First-principles data

With r2SCAN, we obtain for a TiAg$_2$Au(103) slab [#129] a surface energy of 1.32 J/m2.

Calculations on a Ta$_2$NiRhBe$_2$(101) slab [#63] (no spin) with r2SCAN yield a surface energy of 2.54 J/m2.

With PBEsol, we obtain for a RbLa$_4$InTe$_4$(10-3) slab [#10] a surface energy of 0.50 J/m2.

Calculations on the (0001) surface of Ta2C [P3m1] with r2SCAN yield a surface energy of 2.85 J/m2.

Calculations on the (100) surface of Al4Sb3As [Pmn21] with r2SCAN+rVV10 yield a surface energy of 0.72 J/m2.

Calculations on a HfTiO$_4$(010) slab [#13] with r2SCAN yield a surface energy of 1.36 J/m2.

Calculations on a PtGe$_3$O$_8$(201) slab [#113] with PBEsol yield a surface energy of 1.30 J/m2.

Calculations on a Cs$_2$BaSiO$_4$(101) slab [#64] with r2SCAN yield a surface energy of 0.50 J/m2.

With r2SCAN, we obtain for a La$_2$InGe$_2$(221) slab [#127] a surface energy of 0.90 J/m2.

With r2SCAN, we obtain for a Rb$_2$Ti$_2$O$_5$(110) slab [#12] a surface energy of 0.50 J/m2.

Calculations on an AgBi$_5$Ta$_4$O$_{18}$(010) slab [#8] with r2SCAN yield a surface energy of 0.82 J/m2.

With r2SCAN, we obtain for a Nd$_3$CuSiS$_7$(10-11) slab [#173] (remark: may be polar) a surface energy of 0.84 J/m2.

With r2SCAN, we obtain for a Ru$_4$SnGe$_2$Si(01-1) slab [#1] a surface energy of 1.70 J/m2.

With r2SCAN+rVV10, we obtain for a Tl$_2$CS$_3$(311) slab [#15] (remark: perhaps lowered by a distortion) a surface energy of 0.30 J/m2.

Calculations on a BaCuO$_2$(010) slab [#63] with r2SCAN+U+rVV10 yield a surface energy of 0.67 J/m2.

With r2SCAN, we obtain for the (011) surface of Ti4Os5Ge [P21/m] a surface energy of 3.10 J/m2.

With r2SCAN+rVV10, we obtain for a Bi$_{14}$PdBr$_{16}$(110) slab [#2] a surface energy of 0.22 J/m2.

With r2SCAN, we obtain for a Lu$_2$Ge$_2$O$_7$(001) slab [#92] a surface energy of 1.27 J/m2.

Calculations on a Sc$_2$Hf$_8$Sn$_2$N$_9$(001) slab [#123] with r2SCAN yield a surface energy of 0.96 J/m2.

Calculations on a MoPt$_2$(001) slab [#71] with r2SCAN yield a surface energy of 2.50 J/m2.

With r2SCAN, we obtain for the (001) surface of Lu2SnO [Cmcm] a surface energy of 1.07 J/m2.

Calculations on a Ba$_4$NiO$_6$(01-12) slab [#167] (no spin) with r2SCAN+rVV10 yield a surface energy of 1.00 J/m2.

Calculations on a ScBO$_3$(31-1) slab [#15] with r2SCAN yield a surface energy of 0.91 J/m2.

With r2SCAN, we obtain for a Ta$_3$In$_2$C$_2$(0001) slab [#164] a surface energy of 1.03 J/m2.